Calculations on the surface reaction CH3CH2CH2CH3_ads → CH3CH2CH2CH2_ads + H_ads on single-crystal Ru(10-11) with harmonic transition-state theory on RPBE//rev-vdW-DF2 (remark: the reactant is unbound in this method, so this means little) yield a log10 of the rate constant of the forward reaction in s⁻¹ at 200 °C of 5.7, a log10 of the rate constant of the forward reaction in s⁻¹ at 300 °C of 6.8 and a log10 of the rate constant of the forward reaction in s⁻¹ at 400 °C of 7.6.
With harmonic transition-state theory on rev-vdW-DF2, we obtain for the reaction MoO(acac)2(OH)* → MoO2(acac)2* + H* on Mo(110) (acac: acetylacetonate) (remark: this method missed its lab check on barriers; the program warned about an electronic state) a log10 of the rate constant of the forward reaction in s⁻¹ at 200 °C of 1.2, a log10 of the rate constant of the forward reaction in s⁻¹ at 300 °C of 3.3 and a log10 of the rate constant of the forward reaction in s⁻¹ at 400 °C of 4.8.